Formula  Space group  Case  Method  DOS near EF (about ±0.4 eV) [states/eV per atom]
Sr2Ir2GaSi  P4mm, tetragonal  neutral argon interstitial, 24-atom simulation cell  hybrid DFT (HSE06)  0.384
Ti2Nb2GaC3  P63/mmc, hexagonal  -  r2SCAN+SOC  0.426